{"compound": "Bi3Pt2Te", "space_group": "P-3, No. 147", "system": "Pb_Pt defect (next to 6 Bi), 1-in-12 replacement", "method": "r2SCAN+SOC", "remark": "doubtful", "substitution energy [eV]": 1.26}